Q: What does HSE06 on r2SCAN geometries give for SnO2 (P42/mnm) with Mo on 6.25% of the Sn sites (1.7×10²¹ cm⁻³) (periodic array of neutral dopants, at the undoped r2SCAN lattice, no spin-orbit coupling) (remark: not checked against measurements)?
A: The computed mean energy of the lowest majority-spin impurity band in the gap (above the valence band edge) is 1.29 eV, the computed bottom of the lowest majority-spin impurity band in the gap (above the valence band edge) is 1.20 eV, the computed top of the lowest majority-spin impurity band in the gap (above the valence band edge) is 1.35 eV, the fractional occupation of the lowest-energy majority-spin impurity band in the gap is 100 %, the share on Mo of the lowest majority-spin impurity band in the gap is 75 % and the share on Mo's neighbors of the lowest majority-spin impurity band in the gap is 9 %.

Q: What does r2SCAN+rVV10 give for the reaction O-[C3H9Si]* + Ru(EtCp)2 → O-Ru(EtCp)* + [C3H9Si]EtCp (Ru(EtCp)2 = bis(ethylcyclopentadienyl)ruthenium) at a full inhibitor layer of (dimethylamino)trimethylsilane (bound by SiMe3(NMe2) + H* → SiC3H9* + C2H7N; 2.7 per nm²), less one molecule per cell, on a-Al2O3 (7.2 OH/nm²) (1.11 nm² cell) (remark: one patch of a glass that a learned potential made; the slab has a lower form)?
A: The partial charge of the reacting O atom at the transition state from Bader analysis is -1.59 e, the partial charge of the reacting Si atom at the transition state from Bader analysis is 2.92 e, the partial charge of the reacting Ru atom at the transition state from Bader analysis is 0.81 e and the partial charge of the reacting C atom at the transition state from Bader analysis is -0.35 e.

Task: estimate the RPBE + transition-state theory with r2SCAN vibrations result for a silicon self-interstitial in Rh1 Si1 (space group Pnma) (remark: the same calculation in r2SCAN missed its lab check on diffusion in compounds).
Answer: base-10 logarithm of the b-axis defect diffusivity in cm²/s at 300 °C -6.1

Task: estimate the rev-vdW-DF2 result for CHC* dissociation to C2* + H* at the (110) surface of molybdenum.
Answer: dTS(C-H), breaking bond 1.39 Å, ν_imag of the transition state (magnitude, slab frozen) 918 1/cm, q_ads(TS), net Bader charge -1.45 e and ΔZPE‡ (forward) -0.15 eV

Q: What does r2SCAN on HSE06 geometries give for the vacancy–vacancy complex (V_O–V_O) in zircon-type HfSiO4 (charge -1, spin 1/2, about C1 symmetry, nucleus: O with 1 Si at 1.60 Å and 2 Hf at 2.05 to 2.58 Å, 2.58 Å from the atom with the most spin) (remark: this charge is never the stable one)?
A: The eQV_zz/h at the ¹⁷O nucleus is -2.93 MHz and the net unpaired spin inside the atomic Voronoi polyhedron is 0.012 electrons.

Q: What does HSE06-D3(BJ)//r2SCAN+rVV10 give for the reaction O-SiI3* + H → O-SiI2* + HI (ligand's removal by a hydrogen atom; following O-H* + SiI4 → O-SiI3* + HI; the grafted Si is bonded to one O of the surface) on low-cristobalite SiO2(101) carrying 4.9 single (Q³) SiOH groups per 100 Å² (1.63 nm² cell) (remark: not checked against measurements)?
A: The energy of the separated products relative to the separated reactants is -0.01 eV, the energy of reaction with all products still adsorbed, relative to the isolated reactants is -0.46 eV and the volatile by-product desorption energy is 0.45 eV.

Task: estimate the r2SCAN+rVV10 result for the reaction H* + H* → H2(g) (recombinative desorption) with one atom from each of two neighbouring top atoms that aren't dimerised (GeH-H and GeH-H) on H-covered Si(001)-2×1, with its top three layers of Ge (2.36 nm² cell) (remark: not checked against measurements).
Answer: energy of reaction to the separated products -0.06 eV, reaction energy to the adsorbed products, before desorption -0.09 eV and energy of desorption of the gaseous product 0.03 eV

Q: What does r2SCAN give for a free-standing (110) nanofilm (thickness 1.98 nm) of Al2 Cu1 (space group I4/mcm) (19 atomic layers, both faces Al-terminated and cut 0.77 Å above the next Cu layer) (remark: not checked against measurements)?
A: The formation energy per atom relative to the bulk compound at 0 K (chemical potential of excess atoms taken from copper metal) is 0.094 eV per atom and the excess energy per unit nominal surface area at 0 K with metallic copper as the reference for surplus atoms is 1.04 J/m².

Task: estimate the LDA result for HfO2 (polar orthorhombic, Pca2_1) co-doped with Gd on 12.5% and Si on 6.25% of cation sites, with charge-compensating vacancies on 3.12% of the O sublattice (stress-free, one quasi-random Hf26Gd4Si2O62 cell, single domain, axis 1 the long one and 3 along the polarization as counted from fluorite) (remark: not checked against measurements; the polar phase is strongly distorted).
Answer: stiffness matrix element C44 70 GPa, stiffness matrix element C55 56 GPa and stiffness matrix element C66 94 GPa

Q: What does optB88-vdW//rev-vdW-DF2 give for bond scission in CHNH2* to give NH2* and CH* on the N-terminated ε-TaN(10-11) slab (remark: not checked against measurements)?
A: The reaction energy relative to isolated adsorbed species, without coadsorbate interactions is -1.60 eV.

Q: What does r2SCAN+rVV10 give for the reaction O-H* + MoCl5 → O-MoCl4* + HCl at a full inhibitor layer of butylphosphonic acid (bound by BuPO3H2 + OH* → PC4H10O3* + H2O; 3.3 per nm²) on amorphous HfO2 with 6.7 OH per nm² (1.19 nm² cell) (remark: an unconfirmed saddle; one patch of a glass that a learned potential made)?
A: The dTS(H–Cl), reacting atoms is 1.40 Å, the dTS(Mo–O), reacting atoms is 1.76 Å, the reacting O-H distance at the transition state, shortest of 3 is 0.97 Å, the longest of the 3 reacting O–H distances at the transition state is 3.68 Å and the dTS(Mo–Cl), reacting atoms is 4.29 Å.

Q: What does rev-vdW-DF2 give for the surface reaction cyclo[CCHCHCHCH]* → cyclo[CCCHCHCH]* + H* over the Si-terminated (110) plane of Mo3Si (remark: not checked against measurements)?
A: The reaction energy relative to isolated adsorbed species, without coadsorbate interactions is 0.49 eV.

Q: What does LAK on r2SCAN geometries give for an H atom (neighbours Ga at 1.60 Å (which has 3 O), In at 2.39 Å (5 O); nearest O at 2.83 and 2.85 Å) at an O vacancy holding two H (charge +2; as one H on metal and a hydroxyl; the missing O was bonded to 1 In, 1 Ga and 1 Zn; nearest metals Ga at 1.8 Å, In at 2.4 Å, Zn at 2.5 Å, Zn at 3.0 Å and Ga at 3.6 Å) in amorphous InGaZnO4 (remark: such values missed their lab check, which had only other elements; a learned potential made the glass)?
A: The NQCC C_Q for ²H is 0.069 MHz and the asymmetry parameter η of the electric field gradient tensor is 0.12.

Q: What does optB88-vdW//PBE0-D3(BJ) give for the gas-phase reaction cyclo[C(CH2CH3)CH2CH2CH2CH2CH] → cyclo[C(CH2)CH2CH2CH2CH2CH] + CH3?
A: The enthalpy of reaction at 298 K is 295.0 kJ mol⁻¹.

Q: What does PBEsol give for a cluster of 5 Sn atoms on Ru(0001) precovered with 0.25 ML of O at hcp sites in a (2×2) pattern (unreacted with the surface) (remark: the same calculation in r2SCAN+rVV10 missed its lab check)?
A: The energy of the heaped or upright form less the flat-lying form is 1.76 eV.

Task: estimate the rev-vdW-DF2 result for AlFI3* → AlI3* + F* on Al/Rh-terminated RhAl(110) (remark: this method puts whole depositions too far uphill; an adsorbate has partly split).
Answer: reaction energy relative to isolated adsorbed species, without coadsorbate interactions 1.13 eV

Q: What does r2SCAN+rVV10 give for HfO2:Si (6.25 cat%) in the monoclinic P21/c phase (clamped to the polar phase's (111) plane at 0% biaxial strain, in its own lowest orientation, one quasi-random Hf30Si2O64 cell) (remark: the monoclinic phase is strongly distorted)?
A: The cell volume normalized per cation site is 34.61 Å^3 and the in-plane film stress, averaged over the two in-plane directions (tensile > 0) is 3.7 GPa.

Q: What does r2SCAN give for Pca2₁ Hf0.5Zr0.5O2 with 12.5% Nd on cation sites, compensated by vacancies on 3.12% of O sites (stress-free, one quasi-random Hf14Zr14Nd4O62 cell) (remark: not checked against measurements)?
A: The ⟨ε∞⟩ is 4.75.

Q: What does transition-state theory on r2SCAN+rVV10 give for the reaction Mo(PhEt)2 → Mo(PhEt)* + PhEt (Mo(PhEt)2 = bis(ethylbenzene)molybdenum) on a-Si3N4 surface bearing 4.3 NH2 groups and 4.3 NH groups per nm² (1.16 nm² cell, gas at 10 Pa) (remark: this method missed its lab check on sticking probabilities; a lower path may exist; a structure isn't fully relaxed; an upper limit; from a constrained structure, not a true saddle; its edge-sharing tetrahedra may be unusually reactive; one patch of a glass that a learned potential made; the slab has a lower form; with estimated vibrations)?
A: The log10 of the reactive sticking probability at 250 °C is -16.1.

Q: What does DD-RSH-CAM give for ruthenium at an interstitial site in Al7 Ga1 N8 (space group Cm) (an ordered alloy) (remark: a lower state may be missing; this method missed its lab check on levels)?
A: The emission linewidth at room temperature for hole capture by the +1 charge state is 0.73 eV.

Q: What does r2SCAN+rVV10 give for tricarbonyl(trimethylenemethane)ruthenium adsorbed on a full inhibitor layer of butylphosphonic acid (bound by BuPO3H2 + OH* → PC4H10O3* + H2O; 3.4 per nm²) on a-TiO2 (4.1 OH/nm²) (1.46 nm² cell) (remark: one patch of a glass that a learned potential made)?
A: The d(O_mol···H_inh), shortest is 2.32 Å, the height of the precursor's Ru relative to the undisturbed layer's topmost non-H atom is -0.1 Å and the net Bader charge on the adsorbed molecule is 0.00 e.

Q: What does LAK on r2SCAN geometries give for a Ga atom (neighbours O at 1.81, 1.82, 1.83 and 1.93 Å; nearest metal Ga at 3.05 Å; 2.53 Å from the defect) at interstitial H (charge +1; as a hydroxyl; nearest metals Ga at 2.5 Å, In at 2.7 Å, Ga at 2.9 Å, Ga at 3.2 Å and In at 3.2 Å) in amorphous oxide of In and Ga in the atomic ratio 3:1 (remark: such values missed their lab check; a learned potential made the glass; the sign means little, as η is near 1)?
A: The ⁷¹Ga quadrupolar coupling constant C_Q is -14.3 MHz and the asymmetry parameter η of the electric field gradient tensor is 0.97.

Task: estimate the ωB97M-V/C-PCM//B3LYP-D4 with no outer waters and a literature proton hydration energy result for the aqueous-phase conversion of [GeF(OH)4]⁻ to [GeF(OH)5]²⁻ that consumes H2O and liberates H⁺ (remark: the same calculation in ωB97M-V/SMD missed its lab check).
Answer: dissociation constant (pKa, 25 °C) 22.8

Task: estimate the r2SCAN result for Y/Ta co-doped tetragonal Hf0.5Zr0.5O2 (P42/nmc) with 3.12% Y and 3.12% Ta on the cation sites (stress-free, one quasi-random Hf15Zr15YTaO64 cell) (remark: the same calculation in r2SCAN+rVV10 missed its lab check).
Answer: ΔE vs. Pca2_1 50.4 meV per formula unit

Task: estimate the r2SCAN result for an O atom (bonded to 2 In and 1 Zn; 2.28 Å from the defect) at interstitial H (charge -1; as a hydroxyl; nearest metals Ga at 2.3 Å, In at 2.4 Å, In at 2.4 Å, Zn at 2.5 Å and Ga at 2.5 Å) in amorphous indium gallium zinc oxide with an atomic ratio of In:Ga:Zn = 2:2:1 (remark: such values missed their lab check; a learned potential made the glass; it may ionize in a larger cell; metals trap two of the electrons, and in HSE06 such forms are almost never as stable as charge +1).
Answer: ¹⁷O QCC (C_Q) 5.07 MHz and asymmetry parameter η of the electric field gradient tensor 0.88

Task: estimate the r2SCAN result for the chlorine–oxygen complex (Cl_S–O_S) in 2H-MoS2 (2H polytype, at the measured lattice, charge +1, atom: Cl with 3 Mo at 2.48 Å, 1 O at 2.74 Å and 6 S at 3.18 Å, part of the defect).
Answer: ground-state q_Bader(Cl) -0.48 e

Q: What does r2SCAN+rVV10 give for a free-standing (101) film of 6 cation layers cut from rutile (P42/mnm) GeO2 (2×1 cell, with 5 H2O taken up on each face per 46 Å² cell) (remark: not checked against measurements)?
A: The mean d(M–O_3c) at the surface is 1.88 Å, the average Bader charge of 3-fold coordinated surface O is -1.31 e, the average bond length d_avg between surface OH and its 1 coordinating cation is 1.86 Å, the average Bader charge per surface OH with 1 cation neighbor is -0.64 e, the avg. M–OH bond length (surface OH, bound to 2 cations) is 1.89 Å and the avg. OH Bader charge (at the surface, bound to 2 cations) is -0.64 e.

Q: What does CCSD(T)//PBE0-D3(BJ) give for the gas-phase reaction HfCl3(SH) → HfCl3 + SH (remark: not checked against measurements)?
A: The bond dissociation energy at 298 K (as an enthalpy) is 386.1 kJ mol⁻¹.

Task: estimate the HSE06 result for Ga-doped wurtzite ZnO with Ga on 4.17% of cation sites and charge-compensating vacancies on 2.08% of cation sites (stress-free, one quasi-random Zn45Ga2O48 cell) (remark: this method missed its lab check).
Answer: computed energy gap (counting any defect levels) 2.36 eV

Q: What does r2SCAN+rVV10 give for the reaction Sc (adatom) + Al (top layer) → Sc (top layer) + Al (adatom) (an adatom's exchange into the top layer) on clean (10-10)-oriented AlN surface (1.23 nm² cell)?
A: The ZPE correction to the barrier is -0.05 eV and the ZPE(final state) − ZPE(initial state) is 0.00 eV.

Q: What does rev-vdW-DF2 give for ScCp3 adsorbed on Al/Sc-terminated Al3Sc(111)?
A: The nearest-neighbour C_ads–Sc_surf distance is 2.54 Å, the maximum Sc-C bond length within the adsorbate is 2.52 Å and the longest C-C bond length in the adsorbate is 1.45 Å.

Task: estimate the ωB97M-V//ωB97X-D3(BJ) result for the gas-phase abstraction WH2Cp2 + OH → WHCp2 + H2O (remark: this method missed its lab check on transition metals' reaction enthalpies; strong spin-orbit coupling is left out).
Answer: ΔH_rxn at 298 K -186.9 kJ mol⁻¹, ΔG of reaction at 100 °C and 1 bar -192.4 kJ mol⁻¹, ΔG of reaction at 200 °C and 1 bar -193.6 kJ mol⁻¹, ΔG of reaction at 300 °C and 1 bar -194.7 kJ mol⁻¹ and ΔG of reaction at 400 °C and 1 bar -195.6 kJ mol⁻¹